First-principles data

optB88-vdW gives carbon (#194) (graphitic lattice, [2$\bar{1}$$\bar{1}$0] shear loading on (0001), otherwise stress-free) (remark: so low a stress is rough, and there may be a later peak) a true shear stress (at 14% shear strain) of 0.15 GPa and a true shear stress (at 17.5% shear strain) of 0.04 GPa.

r²SCAN predicts that an interstitial molybdenum atom (Mo$_{i}$) in 4H-silicon carbide (M$_{tot}$ = 3 μ_B at q = +3, M$_{tot}$ = 2 μ_B at q = +2) (remark: the spin is unsure; such barriers missed their lab check, and real ones can be far lower) has a classical capture barrier from the configuration-coordinate curves (hole capture at charge +2) of 0.05 eV and a Marcus capture barrier (hole capture at charge +2) of 0.05 eV.

LDA predicts that the 8-formula-unit anatase TiO$_2$ cell containing 2 Sr_Ti and 2 oxygen vacancies (V_O) (stress-free P$\bar{1}$ cell, most stable atomic arrangement found, axes from the ideal anatase unit cell (a ≤ b)) (remark: the same calculation in PBEsol on the r2SCAN+rVV10 structure missed its lab check; the anatase cell is probably only metastable; the anatase cell is partly reconstructed) has an optical permittivity along a of 4.53, an optical permittivity along b of 4.22 and an optical permittivity along c of 4.69.

r²SCAN predicts that interstitial P in amorphous Ta$_{36}$Si$_{14}$N$_{50}$ (relaxed from the largest voids, site-averaged) (remark: not checked against measurements; a learned potential made the glass; the glass settled further at some sites) has a solution energy (against bulk P) of 0.39 eV.

HSE06 + Boltzmann transport with a constant mean free path predicts that Y$_3$Ni$_7$B$_2$ (#194) (r2SCAN-optimized geometry) (remark: the same calculation in r2SCAN missed its lab check) has an ordinary weak-field Hall coefficient at 295 K (negative if electron-like) (field along a) of -4.48 ×10⁻¹⁰ m³/C, an ordinary weak-field Hall coefficient at 295 K (negative if electron-like) (field along c) of -7.91 ×10⁻¹⁰ m³/C and an ordinary weak-field Hall coefficient at 295 K (negative if electron-like) (averaged over directions) of -5.62 ×10⁻¹⁰ m³/C.

r²SCAN predicts that wurtzite Al0.67Sc0.33N with Zn on 2.08% of the cation sites and Si on 2.08% of the cation sites (stress-free, one quasi-random Al30Sc16SiZnN48 cell, single domain) (remark: the same calculation in r2SCAN+rVV10 missed its lab check) has a piezoelectric constant d33 of 20.2 pm/V, a piezoelectric constant d31 of -7.3 pm/V, a piezoelectric constant d15 of -2.4 pm/V and a piezoelectric constant d33,f of a clamped film (along c) of 11.32 pm/V.

PBE0-D3(BJ) on r2SCAN+rVV10 geometries gives the reaction Hf-N + NH3 → Hf-NH2 + H-N of one molecule with one Hf-N bond in Hf$_2$Si$_2$O$_5$N$_2$ (amorphous) (one typical bond, r = 2.38 Å, θ(Hf–N–X) = 94°/96°/141°, nearest neighbors of attacked Hf: 4 O and 2 N, of leaving N: 2 Si and 2 Hf) (remark: a learned potential made the glass; the highest of 2 saddles) a theoretical gap of the cell at Γ (at the transition state) of 4.89 eV.

HSE06-D3(BJ)//r2SCAN+rVV10 gives the reaction Y* + ZrCl4(g) → [1 Zr in Y's place, with 1 Cl adsorbed]* + YCl3(g) at a top Y atom (originally bonded to 5 O) on clean bixbyite Y$_2$O$_3$(111) (periodic surface cell, 1.94 nm² in area) (remark: not checked against measurements) a reaction energy of the conversion of -2.02 eV.

r²SCAN predicts that wurtzite GaN ((0001) film at +2% biaxial strain) (remark: not checked against measurements) has a lattice constant a of 3.247 Å and a lattice constant c of 5.135 Å.

PBEsol gives perovskite CaTiO$_3$ with 2 Ca replaced by La and 2 Ti by Al in a supercell of 8 formula units (space group P1, single quasi-random configuration, relaxed stress-free cell) (remark: not checked against measurements) a lowest zone-center optical phonon (40-atom cell, no LO-TO splitting) of 68 cm-1 and a highest zone-center optical phonon (40-atom cell, no LO-TO splitting) of 800 cm-1.

r²SCAN predicts that the bismuth-silicon pair (Bi$_{Si}$–Si$_{i}$) in silicon (charge +1, Cs symmetry, atom: the defect's Si, with 6 Si and 1 Bi as neighbours) has a single-atom (Einstein) wavenumber (stiffest axis, with all other atoms held) of 322 cm-1, a single-atom (Einstein) wavenumber (middle axis, with all other atoms held) of 269 cm-1, a single-atom (Einstein) wavenumber (softest axis, with all other atoms held) of 243 cm-1 and a single-atom (Einstein) wavenumber (stiffest axis, with all other atoms held, 64-site cell, one k-point) of 330 cm-1.

r2SCAN+rVV10 predicts that a Pca2_1 Hf$_{0.5}$Zr$_{0.5}$O$_2$ (011) slab in vacuum (8 cation layers) (polar axis c, Hf and Zr in alternate planes, with 2 × (F⁻ added on the positive face and O replaced by F on the negative face) per 37 Å² cell, faces named by its polarization as cut) (remark: not checked against measurements) has an energy of the crystal that it was cut from relative to the bulk monoclinic (P21/c) phase of 38.7 meV per cation.

r2SCAN+rVV10 gives the reaction Hf-O + HCl → Hf-Cl + H-O of one molecule with one Hf-O bond in amorphous HfSiO4 (at one 1.99 Å bond picked for a low transition state, with the attacked Hf bonded to 5 O, and the leaving O to 1 Si and 1 Hf at an angle of 109° to the bond, at the transition state) (remark: a learned potential made the glass; the attacked bond doesn't fully break) an imaginary wavenumber with the rest of the glass held still of 337 cm-1, a distance from the attacked Hf to the leaving O of 2.09 Å, a distance from the attacked Hf to the molecule's Cl of 2.84 Å, a distance from the molecule's Cl to the transferred H of 1.47 Å and a distance from the leaving O to the transferred H of 1.32 Å.

CCSD(T)//ωB97X-D3(BJ) predicts that the gas-phase dissociative electron attachment e⁻ + TeMe → Te + CH3⁻ (remark: not checked against measurements) has a thermochemical threshold energy at 0 K of 2.14 eV.

r2SCAN ΔSCF on r2SCAN+rVV10 geometries gives a W atom (in C8H19N2OW; bonded to 2 N and O, and to O of the surface) of the adsorbed product of the step O-W(NtBu)2(NMe2)* + H2O → O-W(NtBu)2(OH)* + HNMe2 (earlier: W(NtBu)2(NMe2)2 binds at O-H and loses NMe2 as HNMe2) on α-cristobalite SiO2(101) with 4.9 single silanols per nm² (coverage 0.61 per nm²) (remark: not checked against measurements; the product may have lower forms; less sure for a transition metal in a compound) a core-level W 4f7/2 binding-energy shift (relative to W bonded to 4 N in gaseous W(NtBu)2(NMe2)2) of 1.22 eV, an initial-state part of the W 4f7/2 shift (relative to W bonded to 4 N in gaseous W(NtBu)2(NMe2)2) of 1.50 eV and a final-state (screening) part of the W 4f7/2 shift (relative to W bonded to 4 N in gaseous W(NtBu)2(NMe2)2) of -0.28 eV.

RPBE//rev-vdW-DF2 gives the Al(CH$_3$)$_3$Cl/Rh(111) adsorption system (remark: the same calculation in rev-vdW-DF2 missed its lab check; a pose with a barely broken bond is lower; some starts fell apart, so it may be short-lived) a formation energy (against Al(s), CH4(g), HCl(g) and H2(g)) of 1.29 eV.

rev-vdW-DF2 gives CH$_2$N on the Co/Si-terminated (100) surface of CoSi a shortest bond from adsorbate C to surface Co of 2.04 Å, a shortest bond from adsorbate N to surface Si of 1.84 Å, a shortest bond from adsorbate N to surface Co of 1.94 Å, a C-H bond length within the adsorbate of 1.09 Å and a C-N bond length within the adsorbate of 1.38 Å.

r2SCAN on HSE06 geometries gives the germanium-vacancy pair (Ge$_{Si}$–V$_{N}$) in β-silicon nitride (charge -2, spin 1/2, on the N site with 3 Si at a mean 1.74 Å, about Cs symmetry, nucleus: Ge with 3 N at 2.01 to 2.15 Å and 2 Si at 2.43 Å, part of the defect and with the most spin) (remark: the isotropic part lacks core polarization) an isotropic ⁷³Ge hyperfine coupling a of -503 MHz and an axial ⁷³Ge hyperfine coupling b (A∥ = a + 2b) of -10.4 MHz.

transition-state theory with Eckart tunneling on ωB97M-V//ωB97X-D3(BJ) predicts that the protolytic ligand substitution of WCl6(g) with (CH3)2NNH2(g) that produces W(CH3N(CH3)NH)Cl5(g) and releases HCl(g) (remark: this method missed its lab check on rates) has a log10 of the rate constant in cm³ molecule⁻¹ s⁻¹ (100 °C, high-pressure limit) of -24.0, a log10 of the rate constant in cm³ molecule⁻¹ s⁻¹ (200 °C, high-pressure limit) of -22.2, a log10 of the rate constant in cm³ molecule⁻¹ s⁻¹ (300 °C, high-pressure limit) of -21.0 and a log10 of the rate constant in cm³ molecule⁻¹ s⁻¹ (400 °C, high-pressure limit) of -20.1.

HISS gives a Si dangling bond (backed by two C and one N) near the interface of nitrided SiO2 on 4H-SiC(11-20) (0.6 Å into the 4H-SiC from interface 2, total charge 0, reaction: Si-H → H in one of that atom's back bonds) (remark: one path at one site in one model; the same calculation in HSE06 missed its lab check) a forward barrier of 3.42 eV, a reverse barrier of 0.54 eV and a reaction energy (final less initial state) of 2.88 eV.

RPBE//rev-vdW-DF2 predicts that the decomposition of chemisorbed or physisorbed CH$_2$CHCC to surface-bound CHCHCC and H on Al/Co-terminated CoAl(110) (remark: not checked against measurements) has a reaction energy (each species adsorbed separately) of -0.38 eV.

PBE0-D3(BJ) predicts that gaseous B(SiCl3)Cl2 has a B-Si distance (centre to ligand) of 2.015 Å, a B-Cl distance (centre to ligand) of 1.733 Å, an intrinsic atomic orbital charge on the central B of -0.10 e and a Bader charge on the central B of 0.86 e.

PBEsol predicts that a (001)-oriented SrTiO$_3$/CaZrO$_3$ perovskite superlattice (1 and 1 cation planes in turn, stress-free, space group Pc, pseudocubic axes a ≤ b) (remark: the same calculation in r2SCAN+rVV10 missed its lab check; the cell is polar, so this may be a frozen ferroelectric's response; omits the quantum motion that keeps real SrTiO3 non-polar) has a soft-mode frequency along a of 49 cm-1, a soft-mode frequency along b of 49 cm-1, a soft-mode frequency along c of 49 cm-1, a soft-mode share of the ionic permittivity along a of 0.24, a soft-mode share of the ionic permittivity along b of 0.24 and a soft-mode share of the ionic permittivity along c of 0.53.

ωB97M-V//r2SCAN+rVV10 gives an inhibitor layer of phenylphosphonic acid (bound by PhPO3H2 + OH* → PC6H5O3* + H* + H2O) on amorphous HfO$_2$ with 6.7 OH per 100 Å² of surface (1.19 nm² of surface per supercell) (remark: r2SCAN+rVV10 missed its lab check on layers' densities and losses; one patch of a glass that a learned potential made; the first product reacted further) a reaction energy per added molecule (from 0 to 0.8 per nm²) of -1.96 eV, a reaction energy per added molecule (from 0.8 to 1.7 per nm²) of -2.06 eV, a reaction energy per added molecule (from 1.7 to 2.5 per nm²) of -2.28 eV, a reaction energy per added molecule (from 2.5 to 3.3 per nm²) of -1.17 eV and a reaction energy per added molecule (from 3.3 to 4.2 per nm²) of -0.14 eV.

PBE0-D3(BJ)//ωB97X-D3(BJ) predicts that the gas-phase dissociative ionization e⁻ + InO → In⁺ + O + 2 e⁻ (remark: not checked against measurements) has a thermochemical threshold energy at 0 K of 9.11 eV.

detailed balance with unit sticking on RPBE//rev-vdW-DF2 gives AlH(N(CH3)2)2 adsorbed on Al-terminated RuAl(100) (remark: the same calculation in rev-vdW-DF2 missed its lab check on binding energies) a log10 of the desorption rate constant in s⁻¹ (200 °C) of 0.1, a log10 of the desorption rate constant in s⁻¹ (300 °C) of 3.5 and a log10 of the desorption rate constant in s⁻¹ (400 °C) of 5.9.

ωB97M-V//ωB97X-D3(BJ) gives gaseous AsO(OH)2 (name: dihydroxooxoarsenic) (remark: spin-contaminated) a O 2p share of the orbital emptied by vertical ionization of 72 %, a As 4s share of the orbital emptied by vertical ionization of 13 %, a As 4p share of the orbital emptied by vertical ionization of 10 % and a root-mean-square radius of the orbital emptied by vertical ionization of 1.6 Å.

PBE0-D3(BJ)//ωB97X-D3(BJ) gives the gas-phase dissociative electron attachment e⁻ + Ta(OMe) → Ta + OCH3⁻ (remark: not checked against measurements; includes a large, rough spin-orbit shift; an atom's spin-orbit lowering may be too small) a thermochemical threshold energy at 0 K of 2.89 eV.

HSE06 on r2SCAN geometries gives an In atom (with a share of the trapped electrons; neighbours O at 2.13, 2.23, 2.25 and 2.27 Å; nearest metal Zn at 2.78 Å; 1.54 Å from the defect) at an O vacancy holding one H (charge -1; as H on metal; the missing O was bonded to 2 In and 2 Ga; nearest metals In at 1.5 Å, Zn at 1.7 Å, In at 2.3 Å, Ga at 2.8 Å and Ga at 3.7 Å) in amorphous indium gallium zinc oxide with an atomic ratio of In:Ga:Zn = 4:2:3 (remark: such values missed their lab check, which had only other elements; a learned potential made the glass; metals trap two of the electrons, and in HSE06 such forms are almost never as stable as charge +1) a quadrupole coupling C_Q of ¹¹⁵In of 257 MHz and a field-gradient asymmetry η of 0.13.

HISS predicts that an undercoordinated Si atom with three O neighbours near the interface in model 3 of SiO$_2$ on Si(001) (3.6 Å into the amorphous SiO$_2$ from interface 2, E$_F$ at the VBM of Si, vs. H$_2$ molecules) (remark: one site in one model; not checked against measurements) has a formation energy from the H-passivated site (charge +1) of 1.76 eV, a formation energy from the H-passivated site (charge 0) of 2.04 eV and a formation energy from the H-passivated site (charge -1) of 4.31 eV.

HSE06 on r2SCAN geometries gives a Ga atom (bonded to 4 O; 1.91 Å from the defect) at an O vacancy (charge +2; the missing O was bonded to 3 Ga; nearest metals Ga at 1.9 Å, Ga at 1.9 Å, Ga at 2.4 Å, Zn at 2.7 Å and Zn at 3.1 Å) in amorphous In-Ga-Zn oxide (In:Ga:Zn = 1:3:2) (remark: such values missed their lab check; a learned potential made the glass) a quadrupole coupling C_Q of ⁷¹Ga of -27.5 MHz.

optB88-vdW//rev-vdW-DF2 predicts that the reaction Ir(MeCp)(cod)* → Ir(cyclo[C(CH2)CHCHCHCH])(cod)* + H* on Ir(111) precovered with 0.6 (MeCp) per nm² (1.61 nm² cell, cod: 1,5-cyclooctadiene) (remark: the same calculation in rev-vdW-DF2 missed its lab check on clean surfaces' barriers; any barrier to entering the layer is left out) has an energy of the transition state relative to the gas-phase reactant of -0.45 eV.